AlAuTa (space group P63/mmc); HSE06 hybrid DFT; elastic constant C33: 293.5 GPa; elastic constant C44: 82.69 GPa; Poisson's ratio (Hill): 0.304; longitudinal acoustic velocity (polycrystalline average): 4.649 km s⁻¹; polycrystalline transverse sound velocity: 2.468 km s⁻¹; elastic-constant Debye temperature T_D: 322.3 K
Pb2FrF5 (space group I4/mmm); HSE06 hybrid DFT; frequency of the lowest Γ-point optical mode (negative values denote imaginary frequencies): 45.70 1/cm